Simulation summary

crystal & space group & system & theory & volume [Å^3/atom] \\
\hline
cubic FeCoAl$_2$ & Fm-3m, no. 225 & at 15 GPa & PET-OMAD-S (machine-learned potential) & 10.5 \\
CdHg2SeTe2 & I-4m2 & - & PBEsol+SOC & 32.2 \\